Formula; Space group; Theory; V/N [Å3/atom]
TaCu2; Immm; r2SCAN+SOC; 13.7